DFT results

At the DD-PBE0 on HSE06 geometries level, the Zr-vacancy pair (Zr_Al–V_Al) in Al1 N1 (charge 0, spin 1, about Cs symmetry, nucleus: Al with 4 N at 1.87 to 1.89 Å, 1.87 Å from the atom with the most spin, mean of 2 alike, the higher in isotropic coupling's size of 2 such) (remark: the isotropic part lacks core polarization) shows a ²⁷Al isotropic hyperfine coupling constant of -14.8 MHz and a ²⁷Al dipolar hyperfine coupling b (A_∥ = a_iso + 2b) of 0.57 MHz.